DFT results

According to r2SCAN+D3(BJ), Hf substituting for Ta in 2H-TaS2 [P63/mmc] (7.14% Hf) (remark: doubtful: the cells may differ in a second way, such as a distortion that only some of them made, so their differences needn't come from the stated change) has an average DOS within approximately ±0.4 eV of the Fermi level of 0.556 states/eV per atom. According to PET-MAD-S 1.6 (machine-learned potential), Ga substituting for In (5-fold site) in CaAg2In2 [Fmmm] (1 in 12) has a ΔE$_{sub}$ of -0.14 eV. According to optB88-vdW, SrCa$_5$Ag$_6$ [P2/m] has an average DOS within approximately ±0.4 eV of the Fermi level of 0.678 states/eV per atom. According to HSE06, the (10-10) surface of Mg6La2Ge3 [P-62m] (21.3 Å film) has a computed band gap of 0.00 eV. At the mBEEF level, the (110) surface of Pd2AgGa [P4/mmm] (6.2 Å film) shows a workfunction of 4.59 eV. According to HSE06, the Al$_{Zn}$ defect (site 1 of 2) in Sr$_2$Zn$_2$As$_3$ [C2/m] (1 in 12) has a computed widest gap in the density of states around E$_F$ of 0.518 eV and a computed HOMO-LUMO gap of 0.000 eV. According to PBEsol, the (11-20) facet of LaZnAsN [R3m] (4.0 Å film) has an average DOS within approximately ±0.2 eV of the Fermi level of 0.876 states/eV per atom. At the r2SCAN+D3(BJ) level, AgAl$_7$ [Fm-3m] shows an average DOS within approximately ±0.4 eV of the Fermi level of 0.319 states/eV per atom. At the r2SCAN level, Rb$_2$OsF$_6$ [Fm-3m] shows a net magnetic moment μ of 0.22 μB/atom. At the r2SCAN+rVV10 level, La2Pt4Ga3Al [P-4m2] shows an average DOS within approximately ±0.4 eV of the Fermi level of 0.625 states/eV per atom. At the HSE06 level, P substituting for S in In2S2Te [I41md] (1 in 12) (remark: doubtful: it includes the strain energy of another functional's geometry) shows a ΔE$_{sub}$ of 2.38 eV. At the HSE06 level, the W$_{U}$ defect in YUO$_4$ [I4$_1$/amd] (1 in 4) shows a net spin magnetic moment per cell of 4 μ_B and a maximum atom-resolved spin moment of 0.899 μ_B. According to MACE-MPA-0 (machine-learned potential), NdPtIn [P-62m] has a volume per atom of 23.5 Å3/atom. According to rVV10, Hf$_3$Co$_2$Si$_3$ [Cmcm] has an average DOS within approximately ±0.4 eV of the Fermi level of 0.719 states/eV per atom. At the MS0 level, Ag$_2$N$_2$C$_2$SO [Pm] shows an average electron effective mass of 0.68 mₑ. According to HSEsol, the Zn$_{Ni}$ defect in ScNi$_4$Au [F-43m] (3.12% Zn) has an average DOS within approximately ±0.4 eV of the Fermi level of 0.503 states/eV per atom. According to HSE06, the As$_{Te}$ defect (site 3 of 3) in Cd$_4$ZnSe$_2$Te$_3$ [C2] (1 in 9) (remark: doubtful: a missing or small moment may come from starting with too little spin, or none) has a computed widest gap in the density of states around E$_F$ of 1.198 eV and a computed HOMO-LUMO gap of 0.000 eV. At the PBEsol level, Ti2TaGe6 [C222] shows a bulk modulus B of 141 GPa. At the SOGGA level, the (100) facet of Sc$_5$AsTe$_5$ [C2/m] (18.1 Å film) shows a workfunction of 3.92 eV. At the PBEsol level, the Sb$_{Co}$ defect in L12 VCo$_3$ (1 in 24) shows an average DOS within approximately ±0.4 eV of the Fermi level of 0.943 states/eV per atom. According to LDA, the (11-20) facet of IrCo [P-6m2] (6.6 Å film) has a workfunction of 5.07 eV. At the PBEsol+D3 level, As$_3$Se$_2$SCl$_3$ [R3] shows an E$_{form}$ of -0.59 eV per atom. At the r2SCAN level, W substituting for V (site 1 of 4) in CaV4O10 [Pm] (1 in 8) (remark: doubtful) shows a ΔE$_{sub}$ of 0.70 eV. According to HSE06, the (010) facet of Cu$_2$ZnSiSSe$_3$ [Cm] (7.7 Å film) has a CBM depth below vacuum of 3.78 eV.